Calculated properties

- α-cristobalite SiO₂(101) terminated by 4.9 non-geminal single silanol groups per nm², reaction Sn-O-H* + HfCl4 → Sn-O-HfCl3* + HCl (next cycle's ligand exchange; following O-H* + SnCl4 → O-SnCl3* + HCl and then O-SnCl3* + H2O → O-SnCl2(OH)* + HCl and then O-SnCl2(OH)* + H2O → O-SnCl(OH)2* + HCl and then O-SnCl(OH)2* + H2O → O-Sn(OH)3* + HCl; the grafted Sn is bonded to one O and one OH of the surface), 1.63 nm² cell: transition-state theory on HSE06-D3(BJ)//r2SCAN+rVV10 (remark: r2SCAN+rVV10 missed its lab check on barriers; a lower path may exist; the products lie above the transition state; the starting surface has a lower form) log10 of the rate coefficient in s⁻¹ for crossing the barrier out of the adsorbed state at 100 °C 1.1, log10 of the rate coefficient in s⁻¹ for crossing the barrier out of the adsorbed state at 200 °C 3.7, log10 of the rate coefficient in s⁻¹ for crossing the barrier out of the adsorbed state at 300 °C 5.4, log10 of the rate coefficient in s⁻¹ for crossing the barrier out of the adsorbed state at 400 °C 6.6